Crystal  Case  Functional  Normal stress (at 0% strain) [GPa]  Normal stress (at 6% strain) [GPa]  Normal stress (at 9% strain) [GPa]  Normal stress (at 12% strain) [GPa]  Normal stress (at 13.5% strain) [GPa]  Normal stress (at 14.25% strain) [GPa]
Bi substituting for Cu at the Σ9 (221)[1-10] symmetric tilt grain boundary in fcc Cu  one Bi atom per 0.39 nm² of boundary, pulled along its normal at 0 K with the lateral lattice held, 80-site bicrystal 5.1 Å across at its narrowest with boundaries 12 Å apart, strain counted from the clean bicrystal's length, tension positive  r²SCAN  -5.8  3.7  7.7  9.9  10.0  10.0